Q: What does r2SCAN+rVV10 give for wurtzite-structure AlN containing 8.33 at.% lithium and 8.33 at.% tantalum relative to total cations (zero external stress, random alloy modelled by one Al40Li4Ta4N48 SQS, no domain walls)?
A: The clamped-ion e33 is -0.38 C m⁻², the e33, ionic part is 2.58 C m⁻² and the clamped-ion C33 is 430 GPa.

Q: What does r2SCAN+rVV10 give for polar orthorhombic (Pca21) Hf0.5Zr0.5O2 with Ce on 6.25% of the cation sites ((001) film at +2% biaxial strain, one quasi-random Hf15Zr15Ce2O64 cell, single domain, axis 1 the long one and 3 along the polarization as counted from fluorite)?
A: The clamped-ion e33 is 0.60 C m⁻², the e33, ionic part is -2.83 C m⁻² and the clamped-ion C33 is 412 GPa.